Simulation summary

The (010) surface of KTlCu2Cl4 [I222] (7.4 Å film) was studied in HSE06 (remark: doubtful: the cells may differ in a second way, such as a distortion that only some of them made, so their differences needn't come from the stated change), where its ionization energy equals 7.0 eV.
CsGaP [Immm, orthorhombic] was studied in PBEsol, where its softest optical mode frequency at q = 0 (negative if unstable) equals 42.01 cm⁻¹.
A neutral Pt vacancy (site 1 of 3) in Ca2HfPt4Ga3 [P-4m2] (30-atom cell) was studied in HISS, where its density of states within about 0.4 eV of the Fermi energy equals 0.413 states/eV per atom.
Pt substituting for Ag in Ca4AuAg2 [R-3m] (1 in 8) was studied in r2SCAN, where its substitution energy equals -1.7 eV.
Within vdW-DF2, WMoPt2 [P4/mmm, tetragonal] is found to have a density of states within about 0.4 eV of the Fermi energy of 0.804 states/eV per atom.
Within DD-RSH-CAM+SOC, Se substituting for S (3-fold site) in Bi4As2S3 [P-3m1] (1 in 12) is found to have a calculated HOMO-LUMO energy gap ΔE_HL of 0.067 eV.
Ni7PdCu4Sn4 [Pmmm, orthorhombic] was studied in HSE06, where its density of states within about 0.4 eV of the Fermi energy equals 0.398 states/eV per atom and its E_mix (ref. Pd2CuSn and Ni2CuSn, both Pmmm) equals 13.32 meV per atom.
A neutral Y-on-Al antisite (Y_Al) in Y3MnAl3Ge2 [P-62m, hexagonal] (27-site supercell) was studied in r2SCAN (remark: not the ground state), where its density of states within about 0.4 eV of the Fermi energy equals 0.443 states/eV per atom, its spin polarization P close to the Fermi level equals -18.58 %, its total spin moment per cell equals 6.118 Bohr magnetons and its largest single-site spin moment (m_max) equals 3.068 Bohr magnetons.
Within r²SCAN+rVV10, a (1 0 1)-oriented Ca4Mg surface [I4/m, tetragonal] (11.1-Å-thick slab) is found to have a calculated energy band gap of 0.0 eV.
A Br substitutional on Se (Br_Se) in 2H-niobium diselenide (sublattice concentration 1/16) was studied in GFN1-xTB (tight binding), where its density of states within about 0.4 eV of the Fermi energy equals 1.002 states/eV per atom.
Within HSE06, SrPdPb3 [Fmm2, orthorhombic] is found to have a V/N of 29 Å^3/atom.
A (100)-oriented film of CaIr2GaSi (approximately 8 Å thick, indexed in the ordered unit cell, with La on the outermost Ca sites) was studied in HSE06, where its calculated energy band gap equals 0.0 eV.
Within HISS, a (1 0 0)-oriented MgLaNO surface [Pca21, orthorhombic] (8.5-Å-thick slab) is found to have a calculated energy band gap of 3.0 eV.
a (0001)-oriented Pt2Au surface [P-3m1, trigonal] (20.9-Å-thick slab) was studied in SG4, where its vacuum work function equals 5.8 eV.
a (11-20)-oriented AlSnS2 surface [R-3m, rhombohedral] (8.6-Å-thick slab) was studied in HSE06, where its density of states within about 0.2 eV of the Fermi energy equals 0.166 states/eV per atom.
Pb substituting for Ga in Zr3GaN2 [P63/mmc] (1 in 6) was studied in vdW-DF3-opt2, where its density of states within about 0.4 eV of the Fermi energy equals 0.436 states/eV per atom.
Ca2PdCuP2 [Amm2, orthorhombic] was studied in PET-OMat-S (machine-learned potential), where its V/N equals 20 Å^3/atom.
A neutral Ba interstitial in Ba5Ge2Bi [I4/mcm] (32-atom cell) was studied in r²SCAN+SOC, where its density of states within about 0.4 eV of the Fermi energy equals 0.643 states/eV per atom.
Within r²SCAN+SOC, a (1 0 0)-oriented Sc2In3GaN6 surface [C2/m, monoclinic] (4.8-Å-thick slab) (remark: doubtful: it includes the strain energy of another functional's geometry) is found to have a surface energy γ of 2.2 J/m2.
The (11-20) surface of KRuTeO6 [P312] (7.8 Å film) was studied in HSE06 (remark: not the ground state), where its calculated energy band gap equals 1.4 eV.
Cl substituting for O in Y3ScO [R-3m] (1 in 7) was studied in r2SCAN (remark: doubtful), where its substitution energy equals 3.0 eV.
Y substituting for Hf in HfMn [Fd-3m] (1 in 12) was studied in PBEsol (remark: doubtful: two programs disagree under PBEsol), where its density of states within about 0.4 eV of the Fermi energy equals 1.198 states/eV per atom and its largest single-site spin moment (m_max) equals 0.767 Bohr magnetons.
a (0 1 0)-oriented O′3-type Na3SbCo2O6 surface (13.6-Å-thick slab) was studied in HISS, where its net spin moment equals 0.5 μB/atom.
Within r2SCAN, a Fe substitutional on Ti (Fe_Ti) in tetragonal magnesium orthotitanate (sublattice concentration 1/4) is found to have a total spin moment per cell of 2 Bohr magnetons and a largest single-site spin moment (m_max) of 1.876 Bohr magnetons.